We ran LDA on the (110) surface of PuRu [Pm-3m] (9.4 Å film) (remark: doubtful) and found that its magnetization M is 2.16 Bohr magnetons per atom.